Q: What does r²SCAN+rVV10//rev-vdW-DF2 give for the elementary step BBB* + * → B2* + B* on Ru(10-15) (remark: not checked against measurements)?
A: The ΔEr (each adsorbed species calculated separately) is -0.04 eV.

Task: estimate the r²SCAN+rVV10//rev-vdW-DF2 result for the elementary step CH2CHCH2* + * → CH2CCH2* + H* on Mo(111) (remark: not checked against measurements).
Answer: ΔEr (each adsorbed species calculated separately) -0.12 eV